{"formula": "orthorhombic Pd4LaGe", "sg": "Cmmm", "xc": "r²SCAN", "remark": "metallic, and in good metals electrons carry most of the heat", "ratio of bulk modulus to shear modulus": 3.68, "longitudinal sound velocity [km/s]": 4.38, "S-wave velocity V_S [km/s]": 1.95, "Debye sound velocity v_D [km/s]": 2.20, "Debye temperature [K]": 250, "theoretical minimum κ_L [W/mK]": 0.67}
{"formula": "triclinic C16H20MnN8O6", "sg": "P-1", "xc": "r2SCAN+rVV10", "ratio of bulk modulus to shear modulus": 2.72, "longitudinal sound velocity [km/s]": 4.44, "S-wave velocity V_S [km/s]": 2.20, "Debye sound velocity v_D [km/s]": 2.47, "Debye temperature [K]": 353, "theoretical minimum κ_L [W/mK]": 1.1}
{"formula": "monoclinic TlK2Rb3Br6", "sg": "C2/m", "xc": "r2SCAN+rVV10", "ratio of bulk modulus to shear modulus": 2.22, "longitudinal sound velocity [km/s]": 2.72, "S-wave velocity V_S [km/s]": 1.45, "Debye sound velocity v_D [km/s]": 1.62, "Debye temperature [K]": 144, "theoretical minimum κ_L [W/mK]": 0.28}
{"formula": "orthorhombic Cr2Sc5C7", "sg": "Cmmm", "xc": "r²SCAN", "remark": "metallic, and in good metals electrons carry most of the heat", "ratio of bulk modulus to shear modulus": 1.48, "longitudinal sound velocity [km/s]": 8.39, "S-wave velocity V_S [km/s]": 5.00, "Debye sound velocity v_D [km/s]": 5.53, "Debye temperature [K]": 724, "theoretical minimum κ_L [W/mK]": 2.0}
{"formula": "rhombohedral Ir2RhY4", "sg": "R-3m", "xc": "r²SCAN", "remark": "metallic, and in good metals electrons carry most of the heat", "ratio of bulk modulus to shear modulus": 2.56, "longitudinal sound velocity [km/s]": 4.22, "S-wave velocity V_S [km/s]": 2.14, "Debye sound velocity v_D [km/s]": 2.40, "Debye temperature [K]": 253, "theoretical minimum κ_L [W/mK]": 0.60}
{"formula": "trigonal Ga2Rh4Sc3", "sg": "P-3m1", "xc": "r²SCAN", "remark": "metallic, and in good metals electrons carry most of the heat", "ratio of bulk modulus to shear modulus": 2.21, "longitudinal sound velocity [km/s]": 5.30, "S-wave velocity V_S [km/s]": 2.82, "Debye sound velocity v_D [km/s]": 3.15, "Debye temperature [K]": 375, "theoretical minimum κ_L [W/mK]": 0.97}
{"formula": "rhombohedral Sc8P3NSe4", "sg": "R-3m", "xc": "r²SCAN", "remark": "metallic, and in good metals electrons carry most of the heat", "ratio of bulk modulus to shear modulus": 1.43, "longitudinal sound velocity [km/s]": 6.69, "S-wave velocity V_S [km/s]": 4.02, "Debye sound velocity v_D [km/s]": 4.45, "Debye temperature [K]": 500, "theoretical minimum κ_L [W/mK]": 1.2}
{"formula": "melilite CoSr2Si2O7", "xc": "r2SCAN+U", "ratio of bulk modulus to shear modulus": 2.24, "longitudinal sound velocity [km/s]": 6.19, "S-wave velocity V_S [km/s]": 3.28, "Debye sound velocity v_D [km/s]": 3.66, "Debye temperature [K]": 453, "theoretical minimum κ_L [W/mK]": 1.2}
{"formula": "pyrite-type ZnS2", "xc": "r²SCAN", "ratio of bulk modulus to shear modulus": 1.98, "longitudinal sound velocity [km/s]": 5.75, "S-wave velocity V_S [km/s]": 3.16, "Debye sound velocity v_D [km/s]": 3.53, "Debye temperature [K]": 404, "theoretical minimum κ_L [W/mK]": 1.0}
{"formula": "rhombohedral Zr2Hf2C3O", "sg": "R-3m", "xc": "r²SCAN", "remark": "metallic, and in good metals electrons carry most of the heat", "ratio of bulk modulus to shear modulus": 1.42, "longitudinal sound velocity [km/s]": 6.70, "S-wave velocity V_S [km/s]": 4.04, "Debye sound velocity v_D [km/s]": 4.46, "Debye temperature [K]": 571, "theoretical minimum κ_L [W/mK]": 1.5}
{"formula": "tetragonal CoBa3N2F", "sg": "P4/mmm", "xc": "r²SCAN", "ratio of bulk modulus to shear modulus": 2.05, "longitudinal sound velocity [km/s]": 4.28, "S-wave velocity V_S [km/s]": 2.33, "Debye sound velocity v_D [km/s]": 2.60, "Debye temperature [K]": 279, "theoretical minimum κ_L [W/mK]": 0.65}
{"formula": "orthorhombic ZrSr2O4", "sg": "Pbam", "xc": "r²SCAN", "ratio of bulk modulus to shear modulus": 1.94, "longitudinal sound velocity [km/s]": 6.22, "S-wave velocity V_S [km/s]": 3.44, "Debye sound velocity v_D [km/s]": 3.83, "Debye temperature [K]": 462, "theoretical minimum κ_L [W/mK]": 1.2}
{"formula": "monoclinic Ni3SnP4O16", "sg": "Pm", "xc": "r2SCAN+U", "ratio of bulk modulus to shear modulus": 1.17, "longitudinal sound velocity [km/s]": 5.68, "S-wave velocity V_S [km/s]": 3.59, "Debye sound velocity v_D [km/s]": 3.95, "Debye temperature [K]": 527, "theoretical minimum κ_L [W/mK]": 1.4}
{"formula": "tetragonal In3ZrSc4", "sg": "I4/mmm", "xc": "r²SCAN", "remark": "metallic, and in good metals electrons carry most of the heat", "ratio of bulk modulus to shear modulus": 2.16, "longitudinal sound velocity [km/s]": 4.61, "S-wave velocity V_S [km/s]": 2.47, "Debye sound velocity v_D [km/s]": 2.75, "Debye temperature [K]": 290, "theoretical minimum κ_L [W/mK]": 0.67}
{"formula": "triclinic Al2ZnCu8", "sg": "P-1", "xc": "r²SCAN", "remark": "metallic, and in good metals electrons carry most of the heat", "ratio of bulk modulus to shear modulus": 3.34, "longitudinal sound velocity [km/s]": 5.14, "S-wave velocity V_S [km/s]": 2.38, "Debye sound velocity v_D [km/s]": 2.68, "Debye temperature [K]": 348, "theoretical minimum κ_L [W/mK]": 1.0}
{"formula": "rhombohedral Na3FeS3O12", "sg": "R-3", "xc": "r2SCAN+U", "ratio of bulk modulus to shear modulus": 2.31, "longitudinal sound velocity [km/s]": 4.96, "S-wave velocity V_S [km/s]": 2.60, "Debye sound velocity v_D [km/s]": 2.90, "Debye temperature [K]": 373, "theoretical minimum κ_L [W/mK]": 1.1}